Calculated properties

harmonic transition-state theory on r²SCAN+rVV10//rev-vdW-DF2 run on SiHCl3* → SiHCl2* + Cl* on Si-precovered Co/Si-terminated CoSi(100) (13.7 Si/nm²), 1.17 nm² surface supercell (remark: the same calculation in rev-vdW-DF2 missed its lab check on clean surfaces' barriers; the saddle is mainly another motion than the bond's breaking; the slab's lower magnetic state isn't used) finished: log10 of the forward rate constant in s⁻¹ (200 °C) = 5.1, log10 of the forward rate constant in s⁻¹ (300 °C) = 6.3, log10 of the forward rate constant in s⁻¹ (400 °C) = 7.2, log10 of the backward rate constant in s⁻¹ (300 °C, per site at unit coverages) = -2.8, log10 of the reaction probability per collision from the gas (300 °C) = -6.1
r²SCAN+rVV10 run on bare θ-TaN(0001), Ta-terminated, etch step CCl4(g) → CCl (on 3 Ta) + 3 Cl (each on 3 Ta) (CCl4 breaking its C-Cl bond), surface unit cell of 0.89 nm² (remark: not checked against measurements; its electronic state is in doubt; the surface is metastable, as it has a lower form) finished: reaction energy (from the separated reactants to the product) = -12.22 eV